Simulation summary

Task: estimate the r²SCAN+rVV10 result for a randomly substituted solid solution of ZnSn0.75Si0.25As2 (I-42d).
Answer: average volume per atom 24.0 A^3/atom

Task: estimate the r²SCAN+rVV10 result for AlPtBa (P4/nmm).
Answer: average volume per atom 26.2 A^3/atom

Q: What does r²SCAN give for CaZnC2O6 (R-3)?
A: The average volume per atom is 10.7 A^3/atom.

Task: estimate the r²SCAN+U+rVV10 result for SnNiBr6 (P-31c).
Answer: average volume per atom 28.4 A^3/atom

Task: estimate the r²SCAN result for a random alloy of Nb3Te0.75Bi0.25 (Pm-3n).
Answer: average volume per atom 18.5 A^3/atom

Task: estimate the r²SCAN+rVV10 result for TaO2At (Cmcm).
Answer: average volume per atom 19.7 A^3/atom

Q: What does r²SCAN give for Ni4ZrAs2 (P42/mnm)?
A: The average volume per atom is 13.2 A^3/atom.

Task: estimate the r²SCAN+rVV10 result for Td-IrNbTe4.
Answer: average volume per atom 26.6 A^3/atom